crystal	symmetry	theory	atomic volume [Å³ per atom]
ZrSn2O6	#162	r²SCAN+rVV10	12.1